Calculated properties

V₂GaC (R-3m, #166) / PET-MAD-S 1.6 (machine-learned potential) / bulk modulus 149 GPa
elpasolite Cs₂NaLuF₆ / PBEsol / lowest optical phonon at the zone centre (negative if imaginary) 66.42 cm⁻¹ / mean electronic relative permittivity 2.362 / long-wavelength refractive index (mean over directions) 1.537 / birefringence (extraordinary less ordinary index) 0.000
triiron tetrasulfide (Fd-3m, #227) / LDA (remark: doubtful) / net magnetic moment 0.23 μB/atom
LaLuNSeF (C2/m, #12) / HSE12 / computed band gap 2.58 eV
Mg2TeH2 (I4/mmm) / r2SCAN-L / volume 14.5 Å³/atom
VCuNi (P-6m2, #187) / r2SCAN+rVV10 / volume 11.6 Å³/atom
CsRbH₂Cl₄ (I422, #97) / PBEsol+D3(BJ) / elastic constant C13 16.08 GPa / elastic constant C33 27.11 GPa / elastic constant C44 7.14 GPa / Poisson's ratio (Hill average) 0.340 / longitudinal speed of sound in a polycrystal 3.217 km/s / transverse speed of sound in a polycrystal 1.583 km/s
TiAl3 (P-1) / PET-OMat-S (machine-learned potential) / volume 15.8 Å³/atom